{"compound": "a single Al adatom on bare NiSi(010), in the setting Pnma, whose b is the shortest axis", "method": "RPBE", "remark": "the same calculation in r2SCAN+rVV10 missed its lab check on barriers; probably depends on the cell's size; the thin slab distorts; the surface is metastable, as it has a lower form", "activation energy for surface diffusion by hopping, second-lowest-barrier direction [eV]": 1.269}
{"compound": "a single Ti adatom on bare GaN(10-10)", "method": "PBEsol", "remark": "the same calculation in r2SCAN+rVV10 missed its lab check on barriers; the adatom is metastable, as it's lower once it enters or rearranges the surface", "activation energy for surface diffusion by hopping, second-lowest-barrier direction [eV]": 3.158}
{"compound": "single Au atom adsorbed on the Cl-passivated Si(100)-2×1 surface with one Cl per dimer atom", "method": "HSE06//r²SCAN+rVV10", "remark": "the same calculation in r2SCAN+rVV10 missed its lab check on barriers; it lies within the top layers, so is no ordinary adatom; may depend on the cell and k-mesh", "activation energy for surface diffusion by hopping, second-lowest-barrier direction [eV]": 0.868}
{"compound": "isolated Cu adatom on a pseudomorphic Ru monolayer on Mo(110)", "method": "r²SCAN+rVV10", "remark": "not checked against measurements; a lower route may have been missed; the added element's arrangement is assumed", "activation energy for surface diffusion by hopping, second-lowest-barrier direction [eV]": 0.647}